Computed values

At the PET-OMAD-S (machine-learned potential) level, Ti2Ir2BiSb (P-4m2) shows a polycrystalline shear modulus in the Voigt-Reuss-Hill approximation of 43.42 GPa, a polycrystalline Young's modulus (Hill) of 119.3 GPa, an elastic stiffness coefficient c11 of 223.9 GPa, an elastic stiffness coefficient c12 of 127.2 GPa, an elastic stiffness coefficient c13 of 128.8 GPa and an elastic stiffness coefficient c33 of 206.3 GPa. According to PET-OMAD-S (machine-learned potential), BaCaAuAg (Amm2) has a polycrystalline shear modulus in the Voigt-Reuss-Hill approximation of 15.84 GPa, a polycrystalline Young's modulus (Hill) of 41.19 GPa, a ν_H of 0.300, a polycrystalline longitudinal sound velocity of 2.834 km/s, a polycrystalline transverse sound velocity of 1.515 km/s and a Debye temperature from elastic constants of 164.0 K.